Calculated properties

pristine GaN(101̄0), surface Ga atom (bonded to 3 N, and to O of the adsorbate; level with the adsorbate-free surface's top heavy atom; one of 2 alike) beside reacted HCOOH (split into CHO2 (on Ga) and H (on N)), at a coverage of 1.01/nm² by r²SCAN+rVV10 (remark: other products may be lower) → shortest bond length Ga-N 1.84 Å, longest bond length Ga-N 1.95 Å, bond length Ga-O (to the adsorbate) 1.97 Å